Simulation summary

We ran HSE06 on near-interface oxygen vacancy in a-Al2O3/a-InGaZn4O7 (1.4 Å into the amorphous InGaZn4O7 from interface 2, total charge 0, reaction: the O vacancy + H2 → 2 H on its cations) (remark: one path at one site in one model; the reactants have a lower arrangement; not checked against measurements) and found that its activation energy of the forward reaction is 0.53 eV and its energy difference between final and initial states, E_f − Ei is -0.76 eV. We ran r2SCAN+rVV10 on an O vacancy near the interface of SiO2 on the polar faces of 4H-SiC (5.2 Å into the amorphous SiO2 from interface 1, the Si face, (0001), of 4H-SiC against SiO2, total charge 0, reaction: Si-Si + HF → Si-F + H-Si) (remark: one path at one site in one model; not checked against measurements) and found that its activation energy of the forward reaction is 1.45 eV, its activation energy of the reverse reaction is 3.74 eV and its energy difference between final and initial states, E_f − Ei is -2.29 eV. When an O vacancy near the interface of amorphous Al2O3 on amorphous InGa3Zn2O8 (5.1 Å into the amorphous Al2O3 from interface 2, total charge +2, reaction: H in the O vacancy + H on a nearby anion → the vacancy + H2) is calculated with r²SCAN (remark: one path at one site in one model; the reactants have a lower arrangement; not checked against measurements), the activation energy of the forward reaction is 0.67 eV and the energy difference between final and initial states, E_f − Ei is 0.65 eV. When near-interface oxygen vacancy in a-Al2O3/a-In3GaZn2O8 (5.2 Å into the amorphous Al2O3 from interface 1, total charge +2, reaction: H in the O vacancy + H on a nearby anion → the vacancy + H2) is calculated with HISS (remark: one path at one site in one model; an end point may not be fully relaxed; may include a change elsewhere in the stack; the path dips below its start; not checked against measurements), the activation energy of the forward reaction is 2.04 eV and the energy difference between final and initial states, E_f − Ei is 0.79 eV. When dangling bond on a silicon atom with two nitrogen and one oxygen nearest neighbors, in the vicinity of the Si4O5N2/Si(001) interface (1.9 Å into the amorphous Si4O5N2 from interface 1, total charge 0, reaction: Si-H + H2O → Si-OH + H2) is calculated with RPBE (remark: one path at one site in one model; not checked against measurements), the activation energy of the forward reaction is 1.94 eV, the activation energy of the reverse reaction is 2.35 eV and the energy difference between final and initial states, E_f − Ei is -0.40 eV. We ran r²SCAN on the oxygen monovacancy in the near-interface region of HfO2/SiO2 on (001) Si0.75Ge0.25 under Si-matched in-plane strain (0.3 Å into the Si0.75Ge0.25 from interface 1, the upper (001) face of Si0.75Ge0.25 against SiO2, total charge +1, reaction: Si-H-Si → Si-Si + H on a nearby anion) (remark: one path at one site in one model; not checked against measurements) and found that its activation energy of the forward reaction is 2.24 eV. When an N dangling bond (backed by two Si and one Ga) near the interface of Si3N4 on the polar faces of GaN (1.1 Å into the amorphous Si3N4 from interface 1, the Ga face, (0001), of GaN against Si3N4, total charge 0, reaction: N-H + H′2 → N-H′ + HH′) is calculated with HISS (remark: one path at one site in one model; not checked against measurements), the activation energy of the forward reaction is 3.10 eV, the activation energy of the reverse reaction is 3.10 eV and the energy difference between final and initial states, E_f − Ei is 0.00 eV. We ran HSE06 on near-interface oxygen vacancy in a-SiO2/a-InGaZnO4 (5.9 Å into the amorphous SiO2 from interface 2, total charge 0, reaction: Si-Si + H2 → Si-H + H-Si) (remark: one path at one site in one model; may include a change elsewhere in the stack; not checked against measurements) and found that its activation energy of the forward reaction is 2.55 eV, its activation energy of the reverse reaction is 2.05 eV and its energy difference between final and initial states, E_f − Ei is 0.50 eV. We ran HISS on oxygen vacancy near the SiO2/Si(001) interface (0.0 Å into the Si from interface 1, total charge 0, reaction: Si-Si + H2O → Si-OH + H-Si) (remark: one path at one site in one model; the bonds that change differ from those named; may include a change elsewhere in the stack; not checked against measurements) and found that its activation energy of the forward reaction is 2.23 eV, its activation energy of the reverse reaction is 2.48 eV and its energy difference between final and initial states, E_f − Ei is -0.26 eV. We ran r²SCAN on a regular Zr-O bond near the interface of amorphous ZrO2 on amorphous SiO2 (2.1 Å into the amorphous ZrO2 from interface 1, total charge 0, reaction: Zr-O + H2O → Zr-OH + H-O) (remark: one path at one site in one model; the bonds that change differ from those named; an end point may not be fully relaxed; may include a change elsewhere in the stack; more than one step, with one saddle converged; not checked against measurements) and found that its activation energy of the forward reaction is 1.75 eV. We ran RPBE on ordinary In–O bond in the vicinity of the interface of amorphous HfO2 on amorphous InGaZn4O7 (0.7 Å into the amorphous InGaZn4O7 from interface 2, total charge 0, reaction: among the atoms of In-O + H2O, a step that breaks Zn-O, O-Hf, Hf-O, Hf-O and O-H and forms In-O, Zn-O, Hf-O and O-H) (remark: one path at one site in one model; a more direct path may be much lower; not checked against measurements) and found that its activation energy of the forward reaction is 0.38 eV and its activation energy of the reverse reaction is 0.49 eV. We ran HSE06 on a Si dangling bond (backed by three Si) near the interface of SiO2 on Si0.75Ge0.25(001) strained to Si (0.8 Å into the Si0.75Ge0.25 from interface 2, total charge 0, reaction: Si-H → bare Si + H in a nearby bond) (remark: one path at one site in one model; more than one step, with one saddle converged; this method missed its lab check) and found that its activation energy of the forward reaction is 2.46 eV. We ran HISS on a Ge dangling bond (backed by two Ge and one O) near the interface of Al2O3 on Ge(001) (0.9 Å into the Ge from interface 1, the upper (001) face of Ge against Al2O3, total charge 0, reaction: Ge• + H2 → Ge-H + H) (remark: one path at one site in one model; the released atom ends up bonded, not free; not checked against measurements) and found that its activation energy of the forward reaction is 0.83 eV. We ran HISS on an O vacancy in the near-interface region of crystalline monoclinic HfO2(001) on amorphous SiO2 (6.0 Å into the amorphous SiO2 from interface 1, total charge 0, reaction: Si-Si + H2O → Si-OH + H-Si) (remark: one path at one site in one model; may include a change elsewhere in the stack; not checked against measurements) and found that its activation energy of the forward reaction is 2.07 eV, its activation energy of the reverse reaction is 2.70 eV and its energy difference between final and initial states, E_f − Ei is -0.63 eV. When ordinary Ga–O bond in the vicinity of the interface of amorphous HfO2 on amorphous InGa3Zn2O8 (1.6 Å into the amorphous InGa3Zn2O8 from interface 2, total charge 0, reaction: among the atoms of Ga-O + H2, a step that breaks Ga-O, In-O, In-O, Hf-O, Hf-H and H-H and forms In-H, O-Hf and O-H) is calculated with HISS (remark: one path at one site in one model; a more direct path may be much lower; the reactants have a lower arrangement; not checked against measurements), the activation energy of the forward reaction is 1.07 eV. We ran HISS on a Si dangling bond (backed by two O and one Ge) near the interface of SiO2 on Ge(001) (1.1 Å into the amorphous SiO2 from interface 2, total charge +1, reaction: Si-H + H on an anion → bare Si + H2) (remark: one path at one site in one model; the bonds that change differ from those named; the reactants have a lower arrangement; the same calculation in HSE06 missed its lab check) and found that its activation energy of the forward reaction is 0.83 eV and its energy difference between final and initial states, E_f − Ei is -0.48 eV. When Si dangling bond (two Si and one O back bonds) near the interface of HfO2 on Si(001) with a SiO2 interlayer (0.6 Å into the Si from interface 1, the upper (001) face of Si against SiO2, total charge 0, reaction: Si• + H2S → Si-SH + H) is calculated with HSE06 (remark: one path at one site in one model; the released atom ends up bonded, not free; more than one step, with one saddle converged; not checked against measurements), the activation energy of the forward reaction is 0.27 eV and the activation energy of the reverse reaction is 1.29 eV. When an As dangling bond with one As, one Ga and one In back-bond near the Al2O3/As-terminated In0.5Ga0.5As(001) interface (1.4 Å into the In0.5Ga0.5As from interface 2, the lower As-terminated (001) face of In0.5Ga0.5As against Al2O3, total charge 0, reaction: As• + NH3 → As-NH2 + H) is calculated with LC-ωPBE (remark: one path at one site in one model; the bonds that change differ from those named; the released atom ends up bonded, not free; not checked against measurements), the activation energy of the forward reaction is 0.94 eV. When an N dangling bond (backed by two Si) near the interface of Si3N4 on Si(001) (1.6 Å into the amorphous Si3N4 from interface 1, total charge 0, reaction: N-H → bare N + H on a nearby anion) is calculated with HSE06 (remark: one path at one site in one model; not checked against measurements), the activation energy of the forward reaction is 1.45 eV, the activation energy of the reverse reaction is 0.32 eV and the energy difference between final and initial states, E_f − Ei is 1.13 eV. When regular O atom near the a-HfO2/a-In3GaZn2O8 interface (3.4 Å into the amorphous HfO2 from interface 2, total charge +1, reaction: O-H → H on another O, sought towards the channel's middle) is calculated with HSE06 (remark: one path at one site in one model; not checked against measurements), the activation energy of the forward reaction is 0.25 eV. When an N DB with two Si back bonds and one Ga back bond near the Si3N4/Al0.25Ga0.75N interfaces on the polar faces (1.4 Å into the amorphous Si3N4 from interface 1, the metal face, (0001), of Al0.25Ga0.75N against Si3N4, total charge 0, reaction: N• + H2 → N-H + H) is calculated with LC-ωPBE (remark: one path at one site in one model; the dangling bond's spin starts on another atom; an end point may not be fully relaxed; not checked against measurements), the activation energy of the forward reaction is 0.70 eV, the activation energy of the reverse reaction is 0.81 eV and the energy difference between final and initial states, E_f − Ei is -0.12 eV. We ran HSE06 on an O vacancy near the interface of amorphous Al2O3 on amorphous InGaZnO4 (0.4 Å into the amorphous Al2O3 from interface 2, total charge +2, reaction: H in the O vacancy + H on a nearby anion → the vacancy + H2) (remark: one path at one site in one model; not checked against measurements) and found that its activation energy of the forward reaction is 1.62 eV, its activation energy of the reverse reaction is 0.15 eV and its energy difference between final and initial states, E_f − Ei is 1.46 eV. We ran RPBE on a Ge DB backed by three Ge atoms near the Ge(001)/GeO2 interface (1.5 Å into the Ge from interface 2, total charge 0, reaction: Ge• + HF → Ge-F + H) (remark: one path at one site in one model; the released atom ends up bonded, not free; more than one step, with one saddle converged; the reactants have a lower arrangement; not checked against measurements) and found that its activation energy of the forward reaction is 1.37 eV. We ran HISS on the nitrogen vacancy near the interface between hexagonal BN and monolayer WSe2 (1.9 Å into the h-BN from interface 1, total charge +2, reaction: H in the N vacancy → the vacancy + H on a nearby anion) (remark: one path at one site in one model; not checked against measurements) and found that its activation energy of the forward reaction is 1.98 eV, its activation energy of the reverse reaction is 1.64 eV and its energy difference between final and initial states, E_f − Ei is 0.33 eV.